First-principles data

With r²SCAN, we obtain for interstitial O in bixbyite In2O3 in Ia-3 (charge +2, atom: O with 2 O at 1.44 to 1.46 Å and 1 In at 2.40 Å, part of the defect) a Bader charge of O (ground state) of -0.20 e and a change in the Bader charge of O (from the perfect crystal) of 1.09 e.

With transition-state theory on RPBE with r2SCAN+rVV10's prefactor, we obtain for an isolated Ir adatom on W(100) (remark: the same calculation in r2SCAN+rVV10 missed its lab check on barriers) a rate per path of hopping in the second easiest direction (25 °C) of 7.3e-09 s⁻¹, a rate per path of hopping in the second easiest direction (100 °C) of 9.2e-05 s⁻¹, a rate per path of hopping in the second easiest direction (250 °C) of 4.3 s⁻¹ and a rate per path of hopping in the second easiest direction (400 °C) of 1700 s⁻¹.